## rhombohedral PtS2 (R-3m, No. 166), freestanding sheet, 1 layer
LDA results
E_vac − E_VBM: 6.53 eV

## monoclinic MgGa2GeO6 (110) surface (C2/c, No. 15), 12.9 Å film
GAM results
E_vac − E_VBM: 7.24 eV

## tetragonal Rb2PdH2 (001) surface (I4/mmm, No. 139), 19.0 Å film
AM05 results
E_vac − E_VBM: 1.54 eV

## zircon ScVO4 (110) surface, 9.6 Å film
HISS results
E_vac − E_VBM: 9.49 eV

## CdAlSbS (R3m), (11-20) surface, 10.6 Å film
GGA-PBEsol results
E_vac − E_VBM: 5.15 eV

## rhombohedral ZnTe (R-3m, No. 166), freestanding sheet, 2 layers
PBEsol+D3(BJ) results
E_vac − E_VBM: 5.11 eV
experiment: ZnTe (phase not stated): ionisation energy 5.76 eV (photothreshold)

## cubic CsBaIrH6 (110) surface (F-43m, No. 216), 8.8 Å film
GGA-PBEsol results
E_vac − E_VBM: 4.13 eV

## CsAuTe (Pmma), (001) surface, 7.3 Å film
r²SCAN results
E_vac − E_VBM: 3.52 eV

## Cd2HgSSe2 (P3m1), (11-20) surface, 8.5 Å film
r²SCAN+SOC results
E_vac − E_VBM: 5.85 eV

## monoclinic SrYCuS3 (010) surface (P21/m, No. 11), 3.9 Å film
HSE06 results
E_vac − E_VBM: 5.66 eV

## GaBNP, freestanding sheet
r²SCAN results
E_vac − E_VBM: 5.54 eV

## CsK2AsO4 (I-42m), (100) surface, 15.9 Å film
HSE06 results
E_vac − E_VBM: 6.09 eV